{"compound": "rhombohedral HfNbC2", "space_group": "R-3m", "system": "same cell size and shape as HfZrC2", "method": "GGA-PBE", "density of electronic states g(E) within roughly 0.2 eV on either side of the Fermi level [states/eV per atom]": 0.345, "average Fermi velocity [10⁵ m/s]": 5.997}
{"compound": "rhombohedral Sb", "space_group": "R-3m", "system": "at 1 GPa", "method": "PBE+SOC", "remark": "doubtful", "density of electronic states g(E) within roughly 0.2 eV on either side of the Fermi level [states/eV per atom]": 0.063}
{"compound": "trigonal Nb2B", "space_group": "P-3m1", "method": "GGA-PBE", "density of electronic states g(E) within roughly 0.2 eV on either side of the Fermi level [states/eV per atom]": 0.708}
{"compound": "orthorhombic WZrTi2N2", "space_group": "Amm2", "method": "LAK", "density of electronic states g(E) within roughly 0.2 eV on either side of the Fermi level [states/eV per atom]": 0.509}
{"compound": "hexagonal AuAg2In", "space_group": "P-6m2", "method": "AM05", "remark": "doubtful", "density of electronic states g(E) within roughly 0.2 eV on either side of the Fermi level [states/eV per atom]": 0.304, "average Fermi velocity [10⁵ m/s]": 8.738}
{"compound": "tetragonal MoRuRhAl", "space_group": "P4mm", "method": "GGA-PBEsol", "density of electronic states g(E) within roughly 0.2 eV on either side of the Fermi level [states/eV per atom]": 0.636, "average Fermi velocity [10⁵ m/s]": 5.001, "isotropic shear modulus μ (Hill approximation) [GPa]": 127.3, "VRH-averaged elastic modulus E [GPa]": 327.3, "c11 [GPa]": 453.1, "c12 [GPa]": 105.5}
{"compound": "trigonal Pt2CuAl", "space_group": "P3m1", "method": "GGA-PBE", "density of electronic states g(E) within roughly 0.2 eV on either side of the Fermi level [states/eV per atom]": 0.394, "average Fermi velocity [10⁵ m/s]": 5.933}
{"compound": "tetragonal lanthanum aluminum germanide", "space_group": "I4_1md", "system": "+3.6% biaxial strain parallel to (001), zero out-of-plane strain", "method": "revPBE", "density of electronic states g(E) within roughly 0.2 eV on either side of the Fermi level [states/eV per atom]": 0.327, "E_strained − E_unstrained [meV per atom]": 23.73, "⟨σ_∥⟩ (tension positive) [GPa]": 3.842}
{"compound": "copper", "system": "4.5 GPa", "method": "TPSS", "density of electronic states g(E) within roughly 0.2 eV on either side of the Fermi level [states/eV per atom]": 0.289, "average Fermi velocity [10⁵ m/s]": 11.15}
{"compound": "rock-salt scandium monoselenide", "method": "GGA-PBEsol", "density of electronic states g(E) within roughly 0.2 eV on either side of the Fermi level [states/eV per atom]": 0.591, "average Fermi velocity [10⁵ m/s]": 6.696, "polarization-averaged intraband plasma energy [eV]": 6.119, "mean ρ_0 × λ over crystal directions [10⁻¹⁶ Ω m²]": 9.335}
{"compound": "AlB2-type scandium diboride", "space_group": "P6/mmm", "system": "[11-20]–[1-100] shear strain: +2.25%", "method": "GGA-PBEsol", "density of electronic states g(E) within roughly 0.2 eV on either side of the Fermi level [states/eV per atom]": 0.307, "average Fermi velocity [10⁵ m/s]": 6.059, "polarization-averaged intraband plasma energy [eV]": 5.698, "mean ρ_0 × λ over crystal directions [10⁻¹⁶ Ω m²]": 9.541, "E_strained − E_unstrained [meV per atom]": 3.586, "shear stress component [GPa]": 5.224}
{"compound": "cubic rhenium trioxide", "space_group": "Pm-3m", "system": "-3% biaxial strain parallel to (111), zero out-of-plane strain", "method": "r²SCAN", "remark": "doubtful", "density of electronic states g(E) within roughly 0.2 eV on either side of the Fermi level [states/eV per atom]": 0.195}